DFT results

At the HSE06-D3(BJ)//r²SCAN+rVV10 level, the reaction GeCl3* + H* → GeCl2* + HCl(g) (elimination from an adsorbed fragment; the group's Cl leaves with the other site's H) at neighbouring atoms of two dimers in one row (Ge-GeCl3 and Ge-H) on otherwise saturated H/Si(001)-(2×1) surface (2.36 nm² cell) (remark: its k-points omit Γ, so the gap may be too wide) shows a calculated electronic gap of the thin slab model with its surface states prior to the reaction step of 2.42 eV, an E$_{HOMO}$ (slab, vs. vacuum, before reaction) of -5.95 eV, a position of the initial slab's lowest empty electronic state relative to E$_{vac}$ of -3.53 eV and a calculated gap between the highest occupied and lowest unoccupied levels of the thin slab at the transition state (surface states included) of 1.02 eV.
According to RPBE//r²SCAN+rVV10, the reaction PH3(g) → PH2* + H* (dissociative adsorption; PH2 goes to the Al rest atom and H to the Al adatom) at an adatom and the nearest rest atom (bare Al and bare Al) on clean AlN(0001) slab with Al adatoms in 2×2 periodicity (1.00 nm² cell) (remark: r2SCAN+rVV10 missed its lab check on barriers; a lower path may exist; one fragment hasn't reached its own site) has a transition-state energy above the adsorbed reactants of 0.64 eV and an energy of the transition state with respect to the infinitely separated reactants of -0.07 eV.
At the DFT-PBEsol level, perovskite BaZrO3 with 1 In for Zr and 1 F for O in 8 formula units (lowest arrangement found, stress-free, space group Pm, pseudocubic axes a ≤ b ≤ c) (remark: not checked against measurements; the cell is polar, so this may be a frozen ferroelectric's response; its symmetry isn't settled; includes local shifts around the defects) shows a P$_{ion}$ (formal charges) of 1.7 μC cm⁻².
At the RPBE//r²SCAN+rVV10 level, the reaction O-H* + InMe3 → O-InMe2* + CH4 (first ligand exchange) on hydroxylated monoclinic ZrO2(-111), with 2.3 terminal OH, 2.3 bridging OH and 2.3 H2O per nm² (1.33 nm² cell) (remark: not checked against measurements; other bonds change too) shows an adsorption energy before reaction (negative if bound) of 0.30 eV.
At the DD-r²SCAN level, the La$_{Hf}$-Nb$_{Hf}$ complex in baddeleyite-type HfO$_{2}$ (in its lowest form at each charge) (remark: the supercell may bias an open shell's anisotropy; not checked against measurements) shows a ∂E^f/∂ε$_{biax}$, (001) plane, tensile ε > 0, q = -1, E$_{F}$ = VBM of -274 meV/% and a strain coefficient of the formation energy for uniaxial stress along [100], tension positive, charge state q = -1, E$_{F}$ = VBM of -121 meV/%.
At the PBEsol on rescaled r²SCAN geometries level, an unsupported (001) film with a thickness of 1.75 nm, made of orthorhombic Ni$_{2}$Si (Pnma, no. 62) (30 atomic layers, both faces Ni-terminated and cut 0.64 Å above the next Si layer, 300 K, current along [010]) (remark: not checked against measurements) shows a width-normalised Sharvin conductance G$_{Sh}$/W of 12.6 G₀/nm, an area-normalized ballistic conductance of 0.557 ×10¹⁵ S/m², a ballistic conductance per unit area relative to bulk of 0.844 and a σ/σ$_{bulk}$ in the constant relaxation time approximation with τ = τ$_{bulk}$ of 0.687.
According to PBEsol ΔSCF on r²SCAN+rVV10 geometries, a C atom (in C8H21N2Si; bonded to N and 3 C; one of 2 alike) of reacted SiH2(NHtBu)2 (split into C8H21N2Si (on Mo) and H (on Mo)) on bare Mo(110) slab (coverage 0.65 per nm²) (remark: not checked against measurements; other products may be lower) has a core-level C 1s binding-energy shift (relative to C bonded to N and 3 C in gaseous SiH2(NHtBu)2, after adding the adsorbate-free surface's work function) of -0.41 eV.
At the r²SCAN on HSE06 geometries level, Al on Si's site next to Be on Si's site in 4H-SiC (P63mc) (4H polytype, charge -1, spin 1, on the hexagonal site of Si and the hexagonal site of Si, about C1 symmetry, nucleus: C with 2 Si at 1.84 to 1.85 Å, 1 Be at 1.85 Å and 1 Al at 2.00 Å, 3.2 Å from the atom with the most spin) (remark: the ground state is unsure; in a test radical the isotropic part was over 25% off the all-electron value) shows a ¹³C isotropic hyperfine parameter a$_{iso}$ of 34.4 MHz and an axial component b of the carbon-13 hyperfine tensor (A∥ = a + 2b) of 16.4 MHz.